La3ThTi2V2O12 [P1]; r²SCAN; magnetization M: 0.00 μB/atom